Computed values

| Crystal | Symmetry | Method | Magnetic moment per atom [μ_B/atom] |
|---|---|---|---|
| CsNpBr6 | P-31c | r2SCAN+U | 0.00 |